First-principles data

A surface Ru atom (bonded to H and 9 Ru; level with the adsorbate-free surface's top heavy atom) beside intact adsorbed SiH3(NiPr2) on adsorbate-free Ru (0001) facet (adsorbate coverage of 0.99 per nm²) was studied in r2SCAN+rVV10 (remark: at best metastable, as a reacted form is lower), where its interatomic distance between bonded Ru and H atoms equals 1.97 Å, its shortest Ru-Ru bond distance equals 2.59 Å and its largest bond length d(Ru–Ru) equals 2.72 Å.